Computed values

NiTcSi<sub>2</sub> (P2<sub>1</sub>), (201) facet, no spin | r2SCAN | workfunction 4.93 eV
LuCa<sub>2</sub>S<sub>3</sub> (P-3m1), (10-12) facet | r2SCAN | workfunction 1.99 eV
PtNi<sub>4</sub>Co (Cmmm), (111) facet | r2SCAN | workfunction 4.50 eV
bismuth antimonide (BiSb) (Pnma), (100) facet | r2SCAN+D4 | workfunction 3.88 eV
Co<sub>2</sub>TaZr (P2<sub>1</sub>/m), (001) facet, no spin | PBEsol | workfunction 3.74 eV
AlB2-type ZrB2 (P6/mmm), (11-20) surface | r2SCAN | workfunction 4.02 eV; vs experiment: ZrB2 (P6/mmm): work function 3.74 eV (298 K)
BiTa<sub>6</sub>Sb (Pm-3), (110) facet | r2SCAN | workfunction 4.21 eV
Fe<sub>2</sub>SrSi<sub>2</sub> (I4/mmm), (103) facet, no spin | PBEsol | workfunction 3.73 eV
Fe<sub>5</sub>WP<sub>3</sub> (Amm2), (010) facet | r2SCAN | workfunction 4.47 eV
mattagamite (cobalt ditelluride), (120) facet | r2SCAN | workfunction 4.87 eV
bcc Fe (Im-3m), (310) surface | r2SCAN | workfunction 4.00 eV; vs experiment: Fe (α, Im-3m): work function 4.5 eV (thermionic)
Bi<sub>4</sub>In<sub>3</sub>ZnLi (R3m), (11-20) facet | r2SCAN+rVV10 | workfunction 4.29 eV
Fe<sub>8</sub>Mn (I4/mmm), (211) facet | r2SCAN | workfunction 4.28 eV
niobium monoboride (NbB) (I4<sub>1</sub>/amd), (116) facet | r2SCAN | workfunction 3.47 eV; vs experiment: NbB (Cmcm): work function 3.58 eV (extrapolated to 0 K from linear high-temperature dependence)
Ru<sub>2</sub>NbLi (Fm-3m), (110) facet | r2SCAN | workfunction 4.29 eV
VScTe<sub>2</sub> (P-3m1), (10-11) facet | r2SCAN+rVV10 | workfunction 3.93 eV